## CsInCdCl6 in No. 149
r²SCAN results
D_calc: 3.113 g/cm3
average distance from each atom to its closest neighbor: 2.654 angstrom
unit cell dimension a: 6.717 angstrom
lattice parameter c: 7.820 angstrom
average In-site bond length (6 nearest neighbors): 2.538 angstrom

## SrBa3Au4 in P3m1
r²SCAN results
D_calc: 6.636 g/cm3
average distance from each atom to its closest neighbor: 3.093 angstrom
unit cell dimension a: 4.842 angstrom
lattice parameter c: 15.87 angstrom
mean first-shell distance at the Ba site: 3.862 angstrom

## AlPt in No. 123
GGA-PBEsol results
D_calc: 12.87 g/cm3
average distance from each atom to its closest neighbor: 2.650 angstrom
unit cell dimension a: 3.040 angstrom
lattice parameter c: 3.102 angstrom
average Al-site bond length (12 nearest neighbors): 2.780 angstrom
observed: AlPt (P213): density = 12.8 g/cm³ (X-ray)

## BSe in F-43m
r2SCAN+rVV10 results
D_calc: 4.958 g/cm3
average distance from each atom to its closest neighbor: 2.138 angstrom
unit cell dimension a: 4.936 angstrom
shortest distance between boron and a neighbouring atom: 2.138 angstrom